Compound	Case	Method	Remark	Result
*Al(CH3)2Br → *Al(CH3)2 + *Br on the Al/Sc-terminated Al3Sc(111) facet	-	harmonic transition-state theory on optB88-vdW//rev-vdW-DF2	the same calculation in rev-vdW-DF2 missed its lab check on barriers; the saddle is mainly another motion than the bond's breaking	base-10 logarithm of the forward reaction rate constant in s⁻¹ at 200 °C 10.5; base-10 logarithm of the forward reaction rate constant in s⁻¹ at 300 °C 10.8; base-10 logarithm of the forward reaction rate constant in s⁻¹ at 400 °C 11.1; log₁₀(k_−1/s⁻¹), reverse step, per site with θ = 1 for each reacting adsorbate, T = 300 °C 9.0; log10 γ at 300 °C, γ = reaction probability per gas-surface collision 0.0
scission of surface-bound CH2CHC into surface-bound CH2 and CHC on the Co/Si termination of CoSi(100)	-	harmonic transition-state theory on RPBE//rev-vdW-DF2	-	base-10 logarithm of the forward reaction rate constant in s⁻¹ at 200 °C -2.4; base-10 logarithm of the forward reaction rate constant in s⁻¹ at 300 °C 0.3; base-10 logarithm of the forward reaction rate constant in s⁻¹ at 400 °C 2.2; log₁₀(k_−1/s⁻¹), reverse step, per site with θ = 1 for each reacting adsorbate, T = 300 °C 4.6
dissociation of adsorbed SiCl2CH3 into SiClCH3* and Cl* on Si-terminated Mo3Si(110)	-	harmonic transition-state theory on RPBE//rev-vdW-DF2	-	base-10 logarithm of the forward reaction rate constant in s⁻¹ at 200 °C 8.6; base-10 logarithm of the forward reaction rate constant in s⁻¹ at 300 °C 9.3; base-10 logarithm of the forward reaction rate constant in s⁻¹ at 400 °C 9.9; log₁₀(k_−1/s⁻¹), reverse step, per site with θ = 1 for each reacting adsorbate, T = 300 °C 10.0
the reaction Ti(C2H4)F3* → TiF3* + C2H4* on Al-terminated Al3Ti(110)	-	harmonic transition-state theory on r²SCAN+rVV10//rev-vdW-DF2	the same calculation in rev-vdW-DF2 missed its lab check on barriers	base-10 logarithm of the forward reaction rate constant in s⁻¹ at 200 °C 3.1; base-10 logarithm of the forward reaction rate constant in s⁻¹ at 300 °C 4.8; base-10 logarithm of the forward reaction rate constant in s⁻¹ at 400 °C 6.1
elementary step MoOCl2* + * → MoCl2* + O* on Mo(321)	-	harmonic transition-state theory on r²SCAN+rVV10//rev-vdW-DF2	the same calculation in rev-vdW-DF2 missed its lab check on barriers	base-10 logarithm of the forward reaction rate constant in s⁻¹ at 200 °C 9.0; base-10 logarithm of the forward reaction rate constant in s⁻¹ at 300 °C 9.7; base-10 logarithm of the forward reaction rate constant in s⁻¹ at 400 °C 10.2; log₁₀(k_−1/s⁻¹), reverse step, per site with θ = 1 for each reacting adsorbate, T = 300 °C 5.1
surface reaction Al(Me-amd)Cl2(ads) → Al(Me-amd)Cl(ads) + Cl(ads) on NiAl(110) with Al/Ni termination	Me-amd: N,N'-dimethylacetamidinate	harmonic transition-state theory on RPBE//rev-vdW-DF2	the saddle has no imaginary mode on a rigid slab; close to its periodic image, so may depend on the cell's size; DFT didn't follow the whole path; the reactant is unbound in this method, so this means little	base-10 logarithm of the forward reaction rate constant in s⁻¹ at 200 °C 11.7; base-10 logarithm of the forward reaction rate constant in s⁻¹ at 300 °C 12.1; base-10 logarithm of the forward reaction rate constant in s⁻¹ at 400 °C 12.5
IrCl(CO)* → IrCl* + CO* on Si-terminated IrSi(011) (b < a < c)	-	harmonic transition-state theory on r²SCAN+rVV10//rev-vdW-DF2	the same calculation in rev-vdW-DF2 missed its lab check on barriers	base-10 logarithm of the forward reaction rate constant in s⁻¹ at 200 °C 0.8; base-10 logarithm of the forward reaction rate constant in s⁻¹ at 300 °C 2.9; base-10 logarithm of the forward reaction rate constant in s⁻¹ at 400 °C 4.3; log₁₀(k_−1/s⁻¹), reverse step, per site with θ = 1 for each reacting adsorbate, T = 300 °C 9.2
elementary step CH3NC(CH3)NCH* + * → CH3NC(CH3)NC* + H* on Ru(10-15)	-	harmonic transition-state theory on optB88-vdW//rev-vdW-DF2	the same calculation in rev-vdW-DF2 missed its lab check on barriers	base-10 logarithm of the forward reaction rate constant in s⁻¹ at 200 °C 9.9; base-10 logarithm of the forward reaction rate constant in s⁻¹ at 300 °C 10.7; base-10 logarithm of the forward reaction rate constant in s⁻¹ at 400 °C 11.2; log₁₀(k_−1/s⁻¹), reverse step, per site with θ = 1 for each reacting adsorbate, T = 300 °C 5.6
reaction Zr(N(CH3)2)4* → Zr(N(CH3)2)3* + N(CH3)2* on Si-terminated ZrSi2(021) (axes c < a < b)	-	harmonic transition-state theory on r²SCAN+rVV10//rev-vdW-DF2	the same calculation in rev-vdW-DF2 missed its lab check on barriers	base-10 logarithm of the forward reaction rate constant in s⁻¹ at 200 °C 9.5; base-10 logarithm of the forward reaction rate constant in s⁻¹ at 300 °C 10.2; base-10 logarithm of the forward reaction rate constant in s⁻¹ at 400 °C 10.6; log₁₀(k_−1/s⁻¹), reverse step, per site with θ = 1 for each reacting adsorbate, T = 300 °C 0.9; log10 γ at 300 °C, γ = reaction probability per gas-surface collision 0.0
reaction Rh(EtCp)(cod)* + O* → Rh(cyclo[CCH2CH2CHCHCH2CH2CH])(EtCp)* + OH* on Rh(211)	cod: 1,5-cyclooctadiene	harmonic transition-state theory on optB88-vdW//rev-vdW-DF2	the same calculation in rev-vdW-DF2 missed its lab check on barriers; the barrier may be far too high, as the path may not begin at the reactant's lowest pose	log₁₀(k1/s⁻¹), forward step, per site with θ = 1 for each adsorbed reactant, T = 200 °C 3.8; log₁₀(k1/s⁻¹), forward step, per site with θ = 1 for each adsorbed reactant, T = 300 °C 5.3; log₁₀(k1/s⁻¹), forward step, per site with θ = 1 for each adsorbed reactant, T = 400 °C 6.4; log₁₀(k_−1/s⁻¹), reverse step, per site with θ = 1 for each reacting adsorbate, T = 300 °C -0.4
the reaction CCHCHCC* → CHCC* + CHC* on Al/Co-terminated CoAl(110)	-	harmonic transition-state theory on rev-vdW-DF2	this method missed its lab check on barriers	base-10 logarithm of the forward reaction rate constant in s⁻¹ at 200 °C -4.4; base-10 logarithm of the forward reaction rate constant in s⁻¹ at 300 °C -1.4; base-10 logarithm of the forward reaction rate constant in s⁻¹ at 400 °C 0.7; log₁₀(k_−1/s⁻¹), reverse step, per site with θ = 1 for each reacting adsorbate, T = 300 °C 7.3
the reaction AlCl* → Al* + Cl* on Ni(111)	-	harmonic transition-state theory on r²SCAN+rVV10//rev-vdW-DF2	the same calculation in rev-vdW-DF2 missed its lab check on barriers	base-10 logarithm of the forward reaction rate constant in s⁻¹ at 200 °C 3.5; base-10 logarithm of the forward reaction rate constant in s⁻¹ at 300 °C 5.0; base-10 logarithm of the forward reaction rate constant in s⁻¹ at 400 °C 6.2; log₁₀(k_−1/s⁻¹), reverse step, per site with θ = 1 for each reacting adsorbate, T = 300 °C 9.7; log10 γ at 300 °C, γ = reaction probability per gas-surface collision 0.0
the reaction MoH2* → MoH* + H* on Mo/N-terminated β-Mo2N(001)	-	harmonic transition-state theory on optB88-vdW//rev-vdW-DF2	the same calculation in rev-vdW-DF2 missed its lab check on barriers	base-10 logarithm of the forward reaction rate constant in s⁻¹ at 200 °C 6.2; base-10 logarithm of the forward reaction rate constant in s⁻¹ at 300 °C 7.5; base-10 logarithm of the forward reaction rate constant in s⁻¹ at 400 °C 8.5; log₁₀(k_−1/s⁻¹), reverse step, per site with θ = 1 for each reacting adsorbate, T = 300 °C 11.6
reaction Si2* → 2 Si* on Si-terminated MnP-type RhSi(011) (axes b < a < c)	-	harmonic transition-state theory on optB88-vdW//rev-vdW-DF2	the same calculation in rev-vdW-DF2 missed its lab check on barriers	base-10 logarithm of the forward reaction rate constant in s⁻¹ at 200 °C 11.7; base-10 logarithm of the forward reaction rate constant in s⁻¹ at 300 °C 11.9; base-10 logarithm of the forward reaction rate constant in s⁻¹ at 400 °C 12.0; log₁₀(k_−1/s⁻¹), reverse step, per site with θ = 1 for each reacting adsorbate, T = 300 °C 7.6
scission of Al(CH3)2ClI* into Al(CH3)2I* and Cl* on γ-TiAl(110) terminated by Al	-	harmonic transition-state theory on rev-vdW-DF2	this method missed its lab check on barriers; a lower path, on which other bonds change too, may exist; a reactant or product has no intact minimum; further bonds break past the saddle	base-10 logarithm of the forward reaction rate constant in s⁻¹ at 200 °C 4.4; base-10 logarithm of the forward reaction rate constant in s⁻¹ at 300 °C 6.0; base-10 logarithm of the forward reaction rate constant in s⁻¹ at 400 °C 7.1
reaction AlH(CH3)2* → Al(CH3)2* + H* on Al-terminated θ-CuAl2(001) precovered with 2.2 acac per nm²	1.83 nm² cell, acac: acetylacetonate	harmonic transition-state theory on optB88-vdW//rev-vdW-DF2	the same calculation in rev-vdW-DF2 missed its lab check on clean surfaces' barriers; the surface itself rearranges; the layer rearranges into a lower form than its reference; the layer has a lower arrangement that the search missed; counts from the reactant's rearranged layer	base-10 logarithm of the forward reaction rate constant in s⁻¹ at 200 °C 8.3; base-10 logarithm of the forward reaction rate constant in s⁻¹ at 300 °C 9.3; base-10 logarithm of the forward reaction rate constant in s⁻¹ at 400 °C 9.9